Ba2FFeO3 [P4/nmm], (102)-oriented surface, terminated by a half layer of O over Fe, a half layer of Ba, O, a half layer of O and F, from the bulk band edges by HSE06 hybrid DFT → electron affinity 0.65 eV